DFT results

Calculations on one Ag atom on free-standing monolayer 1H-MoS2 with one S vacancy in the upper face, at 2% biaxial tension with rev-vdW-DF2 on r2SCAN+rVV10 geometries (remark: the same calculation in r2SCAN+rVV10 missed its lab check) yield a binding energy at the global-minimum site with respect to the free atom, positive if bound of 2.46 eV, a transition-state energy relative to the isolated atom, for passage through the sheet of 2.56 eV, an energy at the global minimum site vs. adatom on the pristine sheet of -1.90 eV and a ΔE_TS for passing through the sheet (ref. adatom on pristine sheet) of 3.12 eV.
Calculations on La-doped wurtzite Al0.83Sc0.17N with La on 8.33% of cation sites (stress-free, one quasi-random Al36Sc8La4N48 cell) with r2SCAN+rVV10 yield a static k value perpendicular to the c-axis at fixed strain of 10.32 and a static dielectric constant parallel to c at constant strain, ε_∥^S of 13.42.
Calculations on the reaction Mo(N(CH3)2)4* → Mo(N(CH3)2)3* + N(CH3)2* on Si-terminated tetragonal MoSi2(112) precovered with 15.7 Si per nm² (1.65 nm² cell) with harmonic transition-state theory on rev-vdW-DF2 (remark: this method missed its lab check on clean surfaces' barriers; the surface itself rearranges; the layer rearranges into a lower form than its reference; an adsorbed state may be short-lived; the barrier may be too high, as the path starts above the reactants' lowest state; the search may have missed a lower arrangement of the layer; the layer is metastable) yield a log10 of the rate constant of the forward reaction in s⁻¹ at 200 °C of 6.4, a log10 of the rate constant of the forward reaction in s⁻¹ at 300 °C of 7.6 and a log10 of the rate constant of the forward reaction in s⁻¹ at 400 °C of 8.5.
With rev-vdW-DF2, we obtain for breakdown of Si(CH3)3(OH) already adsorbed on ruthenium (0001) into Si(CH3)3* and OH* (remark: this method missed its lab check) a transition-state energy relative to the adsorbed reactant of 1.08 eV and an E_TS relative to the gas-phase reactant of 0.18 eV.